Compound  Symmetry  System  Method  Remark  Result
8.2 Cl atoms nm⁻² on initially bare Si0.5Ge0.5(100) with p(2×2) buckled dimers  -  removal of one surface atom as GeCl4(g), lateral cell area of 1.23 nm²  r2SCAN+rVV10  not checked against measurements; a rebuilt layer, which a real surface needn't reach; an upper bound; one random arrangement of the alloy  minimum removal energy over the sites sampled, any ligands coming from the surface 5.20 eV
cubic Sc2O3  No. 206  K at the Sc position (KSc), Wyckoff 8a site, 6-fold coordinated by O, mean neighbour distance 2.12 Å  HSE06  a charge may not be stable  full width at half maximum of the emission band at 300 K for electron capture at charge -1 0.77 eV
zinc-blende GaP  F-43m  N on P's site next to S on P's site, charge 0, spin 1/2, about Cs symmetry, nucleus: Ga with 4 P at 2.36 to 2.37 Å, 7.33 Å from the atom with the most spin  HSE06  this charge is never the stable one; rough, as it's sensitive to the k-mesh; the isotropic part lacks core polarization  A_iso(⁶⁹Ga) 87.0 MHz; dipolar hyperfine coupling T(⁶⁹Ga) (A∥ = A_iso + 2T) 2.23 MHz
the reaction HI* → H* + I* on Mo(110) precovered with 2.3 (Cp) per nm²  -  1.75 nm² cell  rev-vdW-DF2  this method missed its lab check on clean surfaces' barriers; the clean surface was searched harder than the layer; the saddle is mainly another motion than the bond's breaking; the clean surface's cell may differ in width; the clean surface's value is doubtful  ETS(covered) − ETS(clean), both relative to the gas phase 0.04 eV
4H-SiC(000-1) (top C atoms each bonded to one H) after replacing 12.2 H/nm² with Cl  -  reaction H(surface) + 1/2 Cl2(g) → Cl(surface) + 1/2 H2(g), lateral cell area of 0.98 nm²  r2SCAN+rVV10  this method missed its lab check on metals; a rebuilt layer, which a real surface needn't reach; on the hexagonally stacked one of this polytype's two terraces  mean energy of reaction for building up this coverage from zero -0.23 eV
HCOOH* on Ir(111) at an EtCp precoverage of 1.2 nm⁻²  -  simulation cell of 1.61 nm² in the surface plane  optB88-vdW//rev-vdW-DF2  the same calculation in rev-vdW-DF2 missed its lab check on clean surfaces; the clean surface's cell may differ in width  adsorption energy relative to that on the clean surface (positive = destabilized) 0.07 eV
(2×2)-O/Ru(0001) (0.25 ML, hcp hollow)  -  C atom (in C6H5S; bonded to H and 2 C, and to Ru of the surface; C-C 1.44 to 1.45 Å, C-surface Ru 2.20 Å; one of 3 alike) of reacted PhSH (split into C6H5S (on O and Ru) and H (on Ru)), areal coverage of 0.99 per square nanometer  PBEsol ΔSCF on r2SCAN+rVV10 geometries  not checked against measurements; other products may be lower  core-level C 1s binding-energy shift (relative to C bonded to H and 2 C in gaseous PhSH, a mean over 3 such atoms, after adding the adsorbate-free surface's work function) -1.01 eV
Ga on Hf's site near the interface of amorphous HfO2 on amorphous InGaZnO4  -  2.0 Å into the amorphous HfO2 from interface 2, at a site bonded to 6 O  HSE06  one site in one model  net spin magnetic moment in charge state -1 0.00 μ_B; nearest-neighbour distance of the Ga atom (Ga–O), q = -1 1.822 Å; intrinsic atomic orbital charge, Ga atom, q = -1 1.04 e
substitutional N_Si near the interface of SiO2 with an Si(001) substrate  -  1.5 Å from interface 2 into the Si, bonds to 2 O and 2 Si  r2SCAN  one site in one model; one charge is only metastable; a nearby site is lower; a lower state of another sort isn't counted; the same calculation in HSE06 missed its lab check  ε(-2/-3) − E_VBM, Si 1.17 eV
corundum (Al2O3)  -  defect pair of Y at the Al position and N at the O position (YAl–NO), charge +1, atom: N with 1 O at 1.57 Å, 3 Al at 1.89 to 1.94 Å and 1 Y at 2.19 Å, part of the defect  r2SCAN  -  net Bader charge on N in the ground state -1.32 e
monoclinic HfO2  No. 14  defect pair of Lu at the Hf position and C at the O position (LuHf–CO), charge +2, spin 1/2, on the O site with 3 Hf at a mean 2.08 Å, about C1 symmetry, nucleus: O with 1 C at 1.41 Å and 3 Hf at 2.22 to 2.53 Å, 1.41 Å from the atom with the most spin  DD-PBE0 on HSE06 geometries  -  isotropic ¹⁷O hyperfine constant A_iso -8.79 MHz; ¹⁷O dipolar hyperfine coupling T (A∥ = a_iso + 2T) -14.3 MHz; electric quadrupole interaction constant eQV_zz/h of O-17 -7.70 MHz; spin density integrated over the atom's Voronoi cell 0.088 electrons
monoclinic ZrO2(-111) surface, hydroxylated to 2.3 terminal OH nm⁻² and 2.3 bridging OH nm⁻², with 2.3 H2O nm⁻²  -  reaction O-H* + Hf(NEtMe)4 → O-Hf(NEtMe)3* + HNEtMe (first ligand exchange), 1.33 nm² slab cell  r2SCAN+rVV10  this method missed its lab check on barriers; a higher saddle may lie on the way; the path ends above the lowest product, and the step's own rise may be far lower; the saddle covers only a later part of the step  max(Ej − Ei) over all states i and later states j of the reaction path, including the desorbed state 0.57 eV
hexagonal BN  -  defect pair of a H interstitial defect and C at the B position (H_i–C_B), at the measured lattice, charge +1, spin 1/2, about C3v symmetry, nucleus: B with 3 N at 1.44 to 1.46 Å, 4.59 Å from the atom with the most spin, mean of 3 alike  HSE06  this charge is never the stable one  ¹¹B nuclear quadrupole coupling eQV_zz/h 3.70 MHz; quadrupole asymmetry parameter 0.12; spin density integrated over the atom's Voronoi cell 0.000 electrons; l = 1 component of the spin population in the atom's PAW sphere -0.001 electrons
solid Pt(C9H12F6NO2)2 (C9H12F6NO2 has SMILES COCCN=C(C)CC([O-])(C(F)(F)F)C(F)(F)F)  -  molecular solid, space group P-1, 1 formula unit in the primitive cell, assumed isostructural with the palladium analog  rev-vdW-DF2  this method missed its lab check on differences between like compounds; this functional's sublimation energies depend on the pseudopotentials  static energy of sublimation ΔE_sub, phonons and molecular vibrations excluded 165.7 kJ/mol; heat of sublimation at 298 K 159.9 kJ/mol; negative of the intermolecular lattice energy 176.9 kJ/mol; energy of the gas-phase optimised molecule relative to the isolated molecule in its crystal conformation -11.2 kJ/mol
bare Cu(100)  -  one impact of a neutral 25 eV Ar atom, incident along the normal, on a line that passes 0.95 Å from Cu at the top and 1.75 Å from Cu at the top, slab at 0 K  PBEsol molecular dynamics  not checked against measurements; one trajectory, not a mean  number of substrate bonds left broken 0.00
HBr adsorbed on fluorinated bixbyite In2O3(111), with 10.1 F per nm²  -  coverage 0.56 per nm², intact  r2SCAN+rVV10  one of several forms of this termination; at best metastable, as a reacted form is lower in r2SCAN+rVV10  E_def(surface) 0.15 eV; adsorbate contribution to the deformation energy 0.00 eV; interaction energy between the deformed adsorbate and the deformed surface -0.74 eV; dispersion component of the adsorption energy from the nonlocal correlation functional -0.19 eV; adsorption ΔZPE 0.05 eV; ω_max of the adsorbate (harmonic) 2522 cm⁻¹
the reaction SiH2I2* → SiHI2* + H* on Co/Si-terminated CoSi(100) precovered with 1.9 (EtCp) per nm²  -  1.56 nm² cell  r2SCAN+rVV10//rev-vdW-DF2  not checked against measurements; it may split as it lands; the slab's lower magnetic state isn't used  ΔEr (each adsorbed species calculated separately) 0.05 eV
lone Ti adatom on free-standing phosphorene-like (puckered) monolayer SnSe  -  -  HSE06  the same atoms are lower as another defect; such sites, shapes and spins missed their lab check  net spin polarization N_↑ − N_↓ in the -1 charge state 1 μ_B; d_min(Ti–Se) in charge state -1 2.36 Å; elevation of the titanium atom above the sheet's outer plane of atoms with charge -1 0.17 Å; Bader net charge on titanium in charge state -1 1.30 e; net spin polarization N_↑ − N_↓ in the -2 charge state 2 μ_B; d_min(Ti–Se) in charge state -2 2.54 Å
amorphous mixed oxide of indium, gallium and zinc in the atomic proportions 4:1:1  -  nearest metal to an H on metal at an O vacancy holding one H (charge +1)  LAK on r2SCAN geometries  such values missed their lab check; a learned potential made the glass  arithmetic mean of the unsigned ⁷¹Ga quadrupole couplings C_Q (eQV_zz/h) at 6 such gallium sites 17.5 MHz; minimum absolute ⁷¹Ga quadrupolar coupling constant C_Q among 6 sites where that atom is Ga 8.9 MHz; greatest absolute value of e²qQ/h (C_Q) for ⁷¹Ga among 6 such sites occupied by gallium 29.2 MHz; site-to-site variation (1σ) in the magnitude of the ⁷¹Ga nuclear quadrupole coupling constant C_Q among 6 gallium sites 8.3 MHz
SiBr2 surface species on ScSi(010) with Sc and Si in the topmost layer (axis lengths c < a < b)  -  -  optB88-vdW//rev-vdW-DF2  the same calculation in rev-vdW-DF2 missed its lab check  energy of adsorption (negative = exothermic) -3.47 eV; energy of formation from HBr(g), SiH4(g) and H2(g) -3.74 eV
Ti  No. 194  vacancy-mediated Sb diffusion, on the Ti sublattice, in a pair with one Ti vacancy  PBEsol on r2SCAN geometries  not checked against measurements  activation energy for migration within the (001) plane 0.70 eV; upper bound on the 3D migration barrier 0.99 eV; highest transition-state energy among the impurity hops, referenced to the ground-state impurity–vacancy complex 0.70 eV; vacancy–solute binding energy, positive for attraction 0.25 eV
activated complex in the gas-phase protolytic reaction between InHCl2 and H2 that yields InH2Cl and HCl  -  singlet PES  ωB97X-D3(BJ)  -  absolute value of the imaginary frequency 1138 cm⁻¹; In–H bond length (additional bond between the reactants) 2.09 Å; Mayer bond order for the additional inter-reactant In-H bond 0.14; Hirshfeld charge of the first reactant fragment 0.01 e
bimolecular gas-phase exchange Pt(CH3)2F4 + Al(CH3)3 → Pt(CH3)3F3 + Al(CH3)2F  -  -  ωB97M-V//ωB97X-D3(BJ)  not checked against measurements; a species has a lower, rearranged form  ΔrH(298 K) -228.4 kJ/mol; free enthalpy of reaction ΔrG at 100 °C and 1 bar -229.5 kJ/mol; free enthalpy of reaction ΔrG at 200 °C and 1 bar -230.4 kJ/mol; free enthalpy of reaction ΔrG at 300 °C and 1 bar -231.3 kJ/mol; free enthalpy of reaction ΔrG at 400 °C and 1 bar -232.3 kJ/mol
gallium nitride GaN  -  Ag at the Ga position (AgGa), charge +1, spin 3/2, about C3v symmetry, nucleus: Ga with 4 N at 1.93 to 1.96 Å, 3.24 Å from the atom with the most spin, mean of 3 alike  HSE06  the isotropic part lacks core polarization  A_iso(⁶⁹Ga) -22.5 MHz; dipolar hyperfine coupling T(⁶⁹Ga) (A∥ = A_iso + 2T) 0.78 MHz
aqueous [In(H2PO4)3(H2O)3]  -  octahedral, singlet, ligand bound by 3 phosphoryl O, protonated at phosphoryl O ×6; ligand, in any protonation state: phosphate  B3LYP-D4/C-PCM with 12 explicit outer waters  -  average bond distance between In and the phosphoryl O of the ligand 2.149 Å; mean In–O(H2O) bond length 2.216 Å; number of hydrogen bonds donated to outer-sphere water molecules 7; count of accepted hydrogen bonds from outer-sphere water 7
gas-phase proton-transfer reaction RhCl(CO)2 + CH3SH → Rh(CH3S)(CO)2 + HCl  -  -  r2SCAN-D4 on a saddle from the learned potential OrbMol-v2  not checked against measurements; DFT didn't confirm this saddle  electronic energy of the singlet transition state relative to the separated reactants -28.0 kJ/mol
Si(100)-(2×1) with a monolayer of hydrogen (one H on every dimerized Si)  -  reaction Si-H* + PO(OMe)3 → Si-PO(OMe)2* + MeOH (ligand exchange on a hydrogen-ended surface), periodic cell with a 1.18 nm² cross section  r2SCAN+rVV10  not checked against measurements  barrier height ΔE‡ referenced to the adsorbed reactant state 2.76 eV; transition state energy ETS referenced to the non-interacting reactants 2.27 eV; transition-state energy relative to the adsorbed products 2.19 eV; overall barrier Eb (biggest climb from any state to a downstream state, up to and including desorption) 2.76 eV
MFM capacitor at 0 V (ferroelectric: Pca21 Hf0.5Zr0.5O2 (001), both electrodes: Si-terminated CoSi2 (001))  -  8 cation planes thick, ordered alloy, fluorite-type CoSi2 strained to fit the film, abrupt single-domain model, polarization counted from cubic fluorite, with 1/2 O removed and 1/2 N added for each outermost cation at its top interface, at the top electrode  PBEsol on r2SCAN+rVV10 geometries  the same calculation in r2SCAN+rVV10 missed its lab check; the electrode is strained by up to 5.1%; includes any change in the interface's bonding  ΔφBn on switching P from pointing toward the electrode to pointing away from it -0.49 eV
tungsten nitride WN  No. 221  Be_i diffusion  r2SCAN  -  beryllium Bader net charge in the minimum-energy state 1.76 e; Be magnetic moment in the lowest-energy configuration 0 μ_B; defect-induced volume change upon relaxation, lowest-energy state 3.4 Å^3; shortest Be-N distance in the lowest-energy state 1.94 Å
H2PO4⁻-induced splitting of Sn(OH)3-OSn(OH)3 (SnO2 model cluster) at its Sn–O bond under aqueous conditions  -  3 additional explicit H₂O, etchant at 1 mol L⁻¹, path starting with binding of the new group at the metal center  LC-ωPBE-D3(BJ)/SMD//B3LYP-D4  this method missed its lab check; the change with temperature is unreliable; rough, as its top isn't a saddle; the metal has fewer neighbors than in many solids, so may react far more easily than its film; the metal may hold too few waters; ωB97M-V's barriers on metals are below measured ones; forms with a further bridge, which can be much lower, were left out  log10 of the Eyring rate constant per bond (s⁻¹) at 80 °C and 1 M etchant 6.8; log10 of the Eyring rate constant per bond (s⁻¹) at 160 °C and 1 M etchant 8.0
amorphous ternary oxide containing gallium and zinc in a mole ratio of 1 to 2  -  O atom (neighbours Zn at 1.91 Å (which has 4 O), Zn at 1.92 Å (4 O), Zn at 1.99 Å (4 O), Zn at 2.05 Å (4 O); 3.51 Å from the defect) at an O vacancy holding one H (charge +1; as H on metal; the missing O was bonded to 1 Ga and 3 Zn; nearest metals Ga at 1.8 Å, Zn at 2.0 Å, Zn at 2.3 Å, Zn at 3.1 Å and Ga at 3.4 Å)  LAK ΔSCF on r2SCAN geometries  not checked against measurements; a learned potential made the glass; includes a lasting rearrangement of the glass; without the cell's charged background, about 0.2 eV higher per unit of positive charge  O 1s XPS binding energy shift vs. the mean over O atoms in the defect-free film -0.02 eV
W at the coincidence interface of Ir(111) with N-terminated WC-type TaN(0001)  -  one solute atom per 1.02 nm², matched at 16:13 surface cells, rotated by 13.9°, TaN strained by 2.7% and 2.7%  RPBE  not checked against measurements; an idealized interface, with no sites tried inside the TaN  solute binding energy at the most stable site relative to a substitutional site in bulk Ir, negative if bound -0.24 eV